First-principles data

KPrCdZnS4 in P3m1, #156 by HSE06 (remark: 4f levels left out) -> calculated band gap 2.92 eV
Hf2Zr2Al3C6 in P63/mmc, #194 by r2SCAN -> calculated band gap 0.00 eV
KNaCaSiS4 in P2, #3 by HSE06 -> calculated band gap 4.04 eV
Cs2(NO3)(N3) in P-421m, #113 by HSE06 -> calculated band gap 3.74 eV